With DFT (r2SCAN), we obtain for a Ga atom (bonded to 4 O at 1.83 to 1.87 Å) in gallium zinc oxide (amorphous, 1 Ga per 5 Zn) (defect-free, quenched sample 5) (remark: such values missed their lab check; a learned potential made the glass) a quadrupole coupling C_Q of ⁷¹Ga of -9.6 MHz and a field-gradient asymmetry η of 0.86.
Calculations on missing O atom near the interface of amorphous SiO₂ with amorphous InGaZnO₄ (5.6 Å into the amorphous SiO2 from interface 2) with HISS (remark: one site in one model; a metastable level in HSE06; the same calculation in HSE06 missed its lab check) yield a transition level above valence band of amorphous InGaZnO4 (+1/0) of 1.18 eV.
Calculations on AlH₃(N(CH₃)₃)* → AlH₃* + N(CH₃)₃* on Mo(110) precovered with 5.3 Br per nm² (1.12 nm² cell) with harmonic transition-state theory on optB88-vdW//rev-vdW-DF2 (remark: the same calculation in rev-vdW-DF2 missed its lab check on clean surfaces' barriers; the layer rearranges into a higher form than its reference, and a lower one may exist; it may split as it lands; only an estimate, as no saddle converged; may be too fast, as any rise to the separated fragments isn't counted) yield a log10 of the forward rate constant in s⁻¹ (200 °C) of -3.9, a log10 of the forward rate constant in s⁻¹ (300 °C) of -0.7 and a log10 of the forward rate constant in s⁻¹ (400 °C) of 1.5.
Calculations on an O vacancy (charge 0; 0.6 Å into the amorphous SiO2 from the interface; nearest its centre are Si at 1.3 Å, Hf at 1.9 Å and O at 2.1 Å) in a stack of monoclinic-phase (001) HfO₂ on top of a-SiO₂ with PBEsol on HSE06 geometries (remark: atoms' shifts narrowly missed their lab check; one small model of the interface) yield an initial-state O 1s binding-energy shift caused by the defect (one atom 2.8 Å from the defect's centre, the lower in value of 2 sorts there) of -0.10 eV, an initial-state O 1s binding-energy shift caused by the defect (mean over 2 atoms 2.8 Å from the defect's centre, the higher in value of 2 sorts there) of 0.15 eV, an initial-state Si 2p binding-energy shift caused by the defect (one atom 3.1 Å from the defect's centre) of 0.06 eV, an initial-state O 1s binding-energy shift caused by the defect (one atom 3.6 Å from the defect's centre) of 0.05 eV, an initial-state Hf 4f binding-energy shift caused by the defect (one atom 3.6 Å from the defect's centre) of -0.13 eV and an initial-state Si 2p binding-energy shift caused by the defect (one atom 3.7 Å from the defect's centre) of -0.05 eV.
With LAK on r2SCAN geometries, we obtain for an O atom (bonded to 1 In, 1 Ga and 1 Zn; to 1 In, 1 Ga and 2 Zn without the defect; 3.38 Å from the defect) at interstitial H (charge +1; as a hydroxyl; nearest metals Zn at 2.4 Å, Zn at 2.4 Å, Zn at 2.7 Å, In at 2.8 Å and Ga at 2.9 Å) in underdense amorphous InGaZnO₄ of density 5.24 g/cm³ (remark: such values missed their lab check; a learned potential made the glass; includes a lasting rearrangement of the glass; the sign means little, as η is near 1) a quadrupole coupling C_Q of ¹⁷O of 4.24 MHz.
With HSE06 on r2SCAN geometries, we obtain for SnO₂ (P42/mnm) doped on the O site at an atomic ratio I/(I+O) of 2.08% (1.1×10²¹ cm⁻³) (periodic array of neutral dopants, at the undoped r2SCAN lattice, site symmetry m, no spin-orbit coupling) (remark: this method missed its lab check; another form is close in energy, and other methods may prefer it) an optical effective mass of the electrons of 0.379 m_e and a unscreened plasma energy of 2.05 eV.
With ωB97X-D3(BJ), we obtain for gaseous MoCl5(NiPr2)⁻ (doublet, anion of: pentachloro(diisopropylamido)molybdenum) a shortest Mo-Cl distance (center to ligand) of 2.350 Å, a longest Mo-Cl distance (center to ligand) of 2.404 Å, a Mo-N distance of 1.934 Å, a smallest Cl-Mo-Cl angle of 87 degrees, a largest Cl-Mo-Cl angle of 178 degrees and a smallest Cl-Mo-N angle of 91 degrees.
With binary-encounter-Bethe (BEB) theory on G0W0 levels//ωB97X-D3(BJ), we obtain for gaseous Ti(OMe)3(SMe) (name: (methanethiolato)trimethoxotitanium) (remark: not checked against measurements) a total electron-impact ionization cross section at 10 eV of 0.425 Å², a total electron-impact ionization cross section at 12 eV of 1.65 Å², a total electron-impact ionization cross section at 15 eV of 4.29 Å², a total electron-impact ionization cross section at 20 eV of 9.88 Å², a total electron-impact ionization cross section at 30 eV of 17.9 Å² and a total electron-impact ionization cross section at 50 eV of 24.4 Å².
Calculations on Al at the Zr position next to Ta at the Zr position in monoclinic zirconium oxide (P2₁/c) (charge -1, spin 1/2, about C1 symmetry, nucleus: Zr with 7 O at 2.06 to 2.34 Å, 3.24 Å from the atom with the most spin) with hybrid DFT (HSE06) (remark: hardly checked against measurements for such a metal; the isotropic part is numerically unsure by about 3 MHz; the isotropic part lacks core polarization) yield an isotropic ⁹¹Zr hyperfine coupling a of 15.3 MHz.
Calculations on the reaction Al(Me-amd)(CH3)2* → Al(Me-amd)(CH3)* + CH3* on Al/Cu-terminated θ-CuAl2(101) (Me-amd: N,N'-dimethylacetamidinate) with r2SCAN+rVV10//rev-vdW-DF2 (remark: the same calculation in rev-vdW-DF2 missed its lab check) yield an activation barrier from the adsorbed reactant of 0.14 eV and an energy of the transition state relative to the gas-phase reactant of -1.47 eV.
Calculations on a single Cl atom adsorbed on monolayer MoSe₂ with transition-state theory on HSE06//r2SCAN+rVV10 with r2SCAN+rVV10's prefactor (remark: the same calculation in r2SCAN+rVV10 missed its lab check on barriers) yield a rate per path of hopping in the easiest direction (25 °C) of 6.7e+06 s⁻¹, a rate per path of hopping in the easiest direction (100 °C) of 7e+07 s⁻¹, a rate per path of hopping in the easiest direction (250 °C) of 1e+09 s⁻¹ and a rate per path of hopping in the easiest direction (400 °C) of 4.5e+09 s⁻¹.
With DFT (r2SCAN), we obtain for ZrN (Fm-3m) (in shear on (001) along [100], other stresses relaxed) a volume change (at 35% shear strain) of 5.2 %.
Calculations on a single Fe atom adsorbed on monolayer MoTe₂ with DFT-PBEsol (remark: the same calculation in r2SCAN+rVV10 missed its lab check on barriers; assumes that the spin changes freely along the path) yield a hopping diffusion barrier in the easiest direction of 1.072 eV.
Calculations on an O atom (bonded to 1 Ga and 3 Zn; 2.83 Å from the defect) at an O vacancy holding one H (charge -1; as H on metal; the missing O was bonded to 2 Ga and 2 Zn; nearest metals Zn at 1.8 Å, Zn at 2.2 Å, Ga at 2.7 Å, Ga at 3.1 Å and Ga at 3.4 Å) in amorphous In-Ga-Zn oxide (In:Ga:Zn = 1:3:6) with HSE06 on r2SCAN geometries (remark: such values missed their lab check; a learned potential made the glass; it may ionize in a larger cell; metals trap two of the electrons, and in HSE06 such forms are almost never as stable as charge +1; the sign means little, as η is near 1) yield a quadrupole coupling C_Q of ¹⁷O of -2.31 MHz.
Calculations on the removal of one surface atom as AsH3(g) on initially bare GaAs(110), after adsorbing 8.9 H per nm² (1.35 nm² cell) with r2SCAN+rVV10 (remark: not checked against measurements; an upper bound) yield a removal energy (at the easiest site found, with any ligands taken from the surface) of 2.93 eV.
Calculations on a wurtzite Zn₀.₆₇Mg₀.₃₃O(0001) capacitor with short-circuited Cu(111) electrodes (8 cation planes thick, ordered alloy with zigzag chains of the rarer cation, fcc Cu strained to fit the film, abrupt single-domain model, planes counted from the interface that the polarization points away from) with r2SCAN+rVV10 (remark: not checked against measurements) yield a mean cation Bader charge in cation plane 7 of 1.40 e and a mean cation Bader charge in cation plane 8 of 1.26 e.
With HISS, we obtain for C on O's site next to La on Hf's site in monoclinic HfO2 (P21/c) (on the O site with 4 Hf neighbours at a mean 2.20 Å, net spin 0 μB at charge -1 and 1 μB at charge -2, in a metastable form at charge -1) (remark: a lower electronic state was found; the host also self-traps holes; such barriers missed their lab check, and real ones can be far lower) a classical capture barrier from the configuration-coordinate curves (hole capture at charge -2) of 1.56 eV and a Marcus capture barrier (hole capture at charge -2) of 1.44 eV.
Calculations on an O atom (bonded to 2 Ga and 1 Zn; 3.14 Å from the defect) at an O vacancy (charge +2; the missing O was bonded to 2 In and 2 Ga; nearest metals Ga at 2.4 Å, In at 2.5 Å, Ga at 2.6 Å, In at 2.9 Å and In at 3.6 Å) in amorphous In-Ga-Zn-O (In:Ga:Zn = 2:3:1) with LAK on r2SCAN geometries (remark: such values missed their lab check; a learned potential made the glass) yield a quadrupole coupling C_Q of ¹⁷O of 6.69 MHz.
With binary-encounter-Bethe (BEB) theory on G0W0 levels//ωB97X-D3(BJ), we obtain for gaseous Se(NHMe)(NEtMe) (name: (ethylmethylamido)(methylamido)selenium) (remark: not checked against measurements) a total electron-impact ionization cross section at 10 eV of 0.605 Å², a total electron-impact ionization cross section at 12 eV of 1.65 Å², a total electron-impact ionization cross section at 15 eV of 3.85 Å², a total electron-impact ionization cross section at 20 eV of 8.60 Å², a total electron-impact ionization cross section at 30 eV of 15.4 Å² and a total electron-impact ionization cross section at 50 eV of 20.7 Å².
Calculations on atomic I adsorbed on Ni/Si-terminated NiSi(111) precovered with 2.6 PF₃ per nm² (1.16 nm² cell) with optB88-vdW//rev-vdW-DF2 (remark: the same calculation in rev-vdW-DF2 missed its lab check on clean surfaces) yield an adsorption energy (negative if bound) of -2.80 eV and a change in adsorption energy from the clean surface (positive if weaker) of 0.00 eV.
With r2SCAN on HSE06 geometries, we obtain for Hf at the Al position next to Hf at the Al position in corundum (aluminium oxide) (charge -1, spin 1/2, about Ci symmetry, nucleus: Al with 6 O at 1.84 to 2.00 Å, 2.91 Å from the atom with the most spin, mean of 2 alike) a quadrupole coupling eQVzz/h of ²⁷Al of 2.62 MHz and a net spin on the atom (in its Voronoi cell) of 0.003 electrons.
With ωB97M-V/SMD//B3LYP-D4, we obtain for Si-Si oxidation in Si(OH)₃-Si(SiH₃)₂GeH₃ (SiGe model cluster) by H₂O₂(aq) (3 further explicit waters, etchant at 1 mol/L, multistep oxidation) (remark: this method missed its lab check) a Gibbs energy barrier at 25 °C (largest rise from the reactants or any minimum reached first) of 104.9 kJ/mol, a log10 of the Eyring rate per bond in s⁻¹ (25 °C, 1 mol/L of etchant) of -5.6 and a log10 of the second-order Eyring rate constant per bond in L mol⁻¹ s⁻¹ (25 °C, dilute limit) of -5.6.
With TASK, we obtain for N substituting for O near the a-Al₂O₃/a-InGaZn₄O₇ interface (2.2 Å into the amorphous InGaZn4O7 from interface 1, at a site bonded to 4 Zn) (remark: one site in one model; shallow levels aren't counted; includes a wider rearrangement of the stack; a more oxidized form may be more stable) a stable charge with the Fermi level at the VBM of amorphous InGaZn4O7 of 5 e and a stable charge with the Fermi level at the CBM of amorphous InGaZn4O7 of -1 e.
Calculations on the wet-etch step in which HCl in water breaks the Sc-N bond of the ScN cluster model Sc(OH)F(H₂O)-NHSc(OH)₂(H₂O) (3 further explicit waters, etchant at 1 mol/L, its parts already together, a path on which the metal first binds the new group) with PBE0-D3(BJ)/SMD//B3LYP-D4 (remark: this method missed its lab check; the metal has fewer neighbors than in many solids, so may react far more easily than its film; the metal may hold too few waters; ωB97M-V's barriers on metals are below measured ones; forms with a further bridge, which can be much lower, were left out) yield a Gibbs energy barrier at 25 °C (largest rise from the reactants or any minimum reached first) of 47.2 kJ/mol and a log10 of the Eyring rate per bond in s⁻¹ (25 °C, 1 mol/L of preassociated etchant) of 4.5.